Simulation summary

Compound; Case; Theory; Remark; Result
transition state of the gas-phase reaction MoOCl4 + Si(OH)(CH3)(OSiH3)2 → MoO(OSi(CH3)(OSiH3)2)Cl3 + HCl; "singlet path; second reactant: a molecular model of a silanol beside a methyl; surface modeled: a low-k organosilicate"; ωB97X-D3(BJ); -; "Mo-Cl distance (breaking bond) 2.75 angstrom; order of the breaking molybdenum-chlorine bond from Mayer analysis 0.53; H-O distance (breaking bond) 1.22 angstrom; order of the breaking hydrogen-oxygen bond from Mayer analysis 0.38; forming Mo–O bond length 2.00 angstrom; Mayer bond order (MBO) of the Mo–O bond being formed 0.62"
N segregant at the Ti-terminated Ir(111)/TiN(111) coincidence interface; one impurity atom per 1.02 nm², near-coincidence match of 16:13 surface cells, in-plane rotation 13.9°, misfit accommodated by straining TiN 0.8% and 0.8%; DFT-r2SCAN; "not checked against measurements; an idealized interface, with no sites tried inside the TiN; the conductor would break within itself first"; E_seg^FS, interstitial solute from bulk Ir to the Ir fracture surface (negative = bound) -3.10 eV
rhombohedral GeTe; substitutional potassium on the germanium site (K_Ge); DFT-HSE06; this method missed its lab check; "max. stable charge state q 0.00 e; lowest stable charge state -1 e"
GaN (wurtzite), Sc content 37.5% of cation sites; zero pressure, one Ga30Sc18N48 SQS, single-domain state; DFT-r2SCAN; not checked against measurements; "e33 1.72 C/m2; e31 -0.52 C/m2; e15 -0.23 C/m2; substrate-clamped piezoelectric coefficient (e31,f) -1.49 C/m2"